Calculations on K2AuSb [Cmcm] with r2SCAN+rVV10 yield a lowest Γ-point optical vibrational wavenumber of 36 cm⁻¹, a frequency of the highest optical mode at the Γ point (LO–TO splitting included) of 191 cm⁻¹ and a mean polar phonon frequency of 64 cm⁻¹.
With r2SCAN+rVV10, we obtain for Lu2ZnSe4 [Fd-3m] a lowest Γ-point optical vibrational wavenumber of 47 cm⁻¹ and a maximum phonon frequency ω_max of 231 cm⁻¹.
Calculations on chalcopyrite-type zinc germanium phosphide with r2SCAN+rVV10 yield a lowest Γ-point optical vibrational wavenumber of 100 cm⁻¹, a frequency of the highest optical mode at the Γ point (LO–TO splitting included) of 406 cm⁻¹ and a mean polar phonon frequency of 336 cm⁻¹.
With r2SCAN+rVV10, we obtain for KCuSe [P63/mmc] a lowest Γ-point optical vibrational wavenumber of 54 cm⁻¹ and a frequency of the highest optical mode at the Γ point (LO–TO splitting included) of 218 cm⁻¹.
Calculations on PbICl [P4/nmm] with r2SCAN+rVV10 yield a lowest Γ-point optical vibrational wavenumber of 13 cm⁻¹ and a frequency of the highest optical mode at the Γ point (LO–TO splitting included) of 221 cm⁻¹.
Calculations on wurtz-kesterite copper zinc germanium sulfide with r2SCAN+rVV10 yield a lowest Γ-point optical vibrational wavenumber of 66 cm⁻¹ and a frequency of the highest optical mode at the Γ point (LO–TO splitting included) of 399 cm⁻¹.
Calculations on SnP2Se6 [Fdd2] with r2SCAN+rVV10 yield a lowest Γ-point optical vibrational wavenumber of 22 cm⁻¹ and a frequency of the highest optical mode at the Γ point (LO–TO splitting included) of 495 cm⁻¹.
Calculations on magnesium antimonide [P-3m1] with r2SCAN+rVV10 yield a lowest Γ-point optical vibrational wavenumber of 78 cm⁻¹, a frequency of the highest optical mode at the Γ point (LO–TO splitting included) of 268 cm⁻¹ and a mean polar phonon frequency of 137 cm⁻¹.
With r2SCAN+rVV10, we obtain for Pb2SeI2 [P-3m1] a lowest Γ-point optical vibrational wavenumber of 39 cm⁻¹, a frequency of the highest optical mode at the Γ point (LO–TO splitting included) of 150 cm⁻¹ and a mean polar phonon frequency of 54 cm⁻¹.
Calculations on Sn3TeI2Br2 [P-3m1] with r2SCAN+rVV10 yield a lowest Γ-point optical vibrational wavenumber of 12 cm⁻¹, a frequency of the highest optical mode at the Γ point (LO–TO splitting included) of 156 cm⁻¹ and a mean polar phonon frequency of 15 cm⁻¹.
With r2SCAN+rVV10, we obtain for CaIn2Te4 [I422] a lowest Γ-point optical vibrational wavenumber of 37 cm⁻¹ and a frequency of the highest optical mode at the Γ point (LO–TO splitting included) of 199 cm⁻¹.
Calculations on tetragonal beta-bismuth oxide with r2SCAN+rVV10 yield a lowest Γ-point optical vibrational wavenumber of 29 cm⁻¹, a frequency of the highest optical mode at the Γ point (LO–TO splitting included) of 649 cm⁻¹ and a mean polar phonon frequency of 86 cm⁻¹.
With r2SCAN+rVV10, we obtain for Na2SiAs2 [Ibam] a lowest Γ-point optical vibrational wavenumber of 74 cm⁻¹ and a frequency of the highest optical mode at the Γ point (LO–TO splitting included) of 429 cm⁻¹.
Calculations on Na2BH4 [P21/m] with r2SCAN meta-GGA yield a lowest Γ-point optical vibrational wavenumber of 65 cm⁻¹ and a maximum phonon frequency ω_max at the Gamma point (no NAC) of 2451 cm⁻¹.
Calculations on NaRaP [P63/mmc] with r2SCAN+rVV10 yield a lowest Γ-point optical vibrational wavenumber of 38 cm⁻¹, a frequency of the highest optical mode at the Γ point (LO–TO splitting included) of 291 cm⁻¹ and a mean polar phonon frequency of 40 cm⁻¹.
Calculations on TlIF [C2/m] with r2SCAN+rVV10 yield a lowest Γ-point optical vibrational wavenumber of 30 cm⁻¹ and a frequency of the highest optical mode at the Γ point (LO–TO splitting included) of 328 cm⁻¹.
With r2SCAN meta-GGA, we obtain for LiBaSn2 [Cmcm] a lowest Γ-point optical vibrational wavenumber of 3 cm⁻¹ and a maximum phonon frequency ω_max at the Gamma point (no NAC) of 356 cm⁻¹.
With r2SCAN+rVV10, we obtain for silver metaphosphate [P21/c] a lowest Γ-point optical vibrational wavenumber of 36 cm⁻¹, a frequency of the highest optical mode at the Γ point (LO–TO splitting included) of 1280 cm⁻¹ and a smallest eigenvalue of the total (electronic + ionic) static dielectric tensor of 5.56.
With r2SCAN+rVV10, we obtain for scandium carbodiimide [C2/m] a lowest Γ-point optical vibrational wavenumber of 134 cm⁻¹ and a frequency of the highest optical mode at the Γ point (LO–TO splitting included) of 2278 cm⁻¹.
Calculations on CsLiMoO4 [Cm] with r2SCAN+rVV10 yield a lowest Γ-point optical vibrational wavenumber of 36 cm⁻¹, a frequency of the highest optical mode at the Γ point (LO–TO splitting included) of 945 cm⁻¹ and a mean polar phonon frequency of 92 cm⁻¹.
Calculations on CsBa2GeS4Cl [P21/c] with r2SCAN+rVV10 yield a lowest Γ-point optical vibrational wavenumber of 43 cm⁻¹ and a frequency of the highest optical mode at the Γ point (LO–TO splitting included) of 417 cm⁻¹.
With r2SCAN+rVV10, we obtain for rubidium tetrafluoroborate [I-42m] a lowest Γ-point optical vibrational wavenumber of 22 cm⁻¹ and a frequency of the highest optical mode at the Γ point (LO–TO splitting included) of 1130 cm⁻¹.